GGA-PBEsol predicts that Ti migration along the fcc Cu Σ11 (113)[1-10] symmetric tilt GB (remark: the same calculation in r2SCAN missed its lab check) has a vacancy-mediated migration barrier of substitutional Ti on Cu sites along [1-10], as an Ti–vacancy pair of 0.71 eV and a vacancy-mediated migration barrier of substitutional Ti on Cu sites along [33-2], as an Ti–vacancy pair of 1.07 eV.

rev-vdW-DF2 gives Cl transfer to the surface (SiH2Cl2* → SiH2Cl* + Cl*) on the Si-terminated TaSi2(10-12) slab with a preadsorbed Br layer of 7.9 atoms nm⁻² (supercell area of 1.53 nm²) (remark: this method missed its lab check on clean surfaces' barriers; the surface itself rearranges; the layer rearranges into a lower form than its reference; the layer rearranges into a higher form than its reference, and a lower one may exist; an adsorbed state may be short-lived; the layer has a lower arrangement that the search missed; may include a further rebuilding of the surface; only an estimate, as no saddle converged) a reverse activation barrier from the separately adsorbed products of 1.42 eV.